Computed values

ScIrCu in Imma, (211) surface; DFT (r2SCAN); vacuum work function 4.02 eV
Ni2TaAl in Fm-3m, (111) surface, no spin; DFT (r2SCAN); vacuum work function 4.62 eV
Y2GaSe(10-11) surface in P63/mmc; r2SCAN+rVV10; vacuum work function 3.28 eV
Ni2Si(10-11) surface in P-62m, no spin; DFT (r2SCAN); vacuum work function 4.70 eV [measured: Ni2Si (Pnma): work function 4.9 eV]
Ta2Ni7(001) surface in C2/m, no spin; DFT (r2SCAN); vacuum work function 4.45 eV
Rh5CdGa4(001) surface in P4/mmm; DFT (r2SCAN); vacuum work function 4.01 eV
ScZr2Co(101) surface in Pnma, no spin; DFT (r2SCAN); vacuum work function 3.46 eV
Hf4Cd2O(100) surface in C2/m; DFT (r2SCAN); vacuum work function 4.08 eV
MgNi3C(110) surface in Pm-3m; DFT (r2SCAN); vacuum work function 4.43 eV
Ta3Se4(13-40) surface in P63/m; DFT (r2SCAN); vacuum work function 4.49 eV
Y3AlN(110) surface in Pm-3m; r2SCAN+rVV10; vacuum work function 2.74 eV
Ta6NbW3 in P21/m, (100) surface; DFT (r2SCAN); vacuum work function 3.55 eV
Hf3CuO(001) surface in Cmcm; r2SCAN+rVV10; vacuum work function 3.28 eV
Zr4NiZn(310) surface in I422, no spin; DFT (r2SCAN); vacuum work function 3.77 eV
TiCoPt(111) surface in Cmcm; DFT (r2SCAN); vacuum work function 4.29 eV
NbBe3(11-26) surface in R-3m; DFT (r2SCAN); vacuum work function 4.32 eV
ScAl2B6 in P6/mmm, (11-21) surface; r2SCAN+rVV10; vacuum work function 4.15 eV
Ti3N2(105) surface in Immm; r2SCAN+rVV10; vacuum work function 3.19 eV
Hf2TiN3(110) surface in I4/mmm; DFT (PBEsol); vacuum work function 2.44 eV
Mg4Ir2B3(111) surface in C2/m; DFT (r2SCAN); vacuum work function 3.76 eV
CeMg2Rh in Cmcm, (113) surface; DFT (r2SCAN); vacuum work function 2.98 eV
ThBi in Pm-3m, (211) surface; DFT (r2SCAN); vacuum work function 3.64 eV
Fe5AlSi4(112) surface in P4/mmm, no spin; DFT (r2SCAN); vacuum work function 4.84 eV
Mo2BC(010) surface in Cmcm; DFT (r2SCAN); vacuum work function 4.11 eV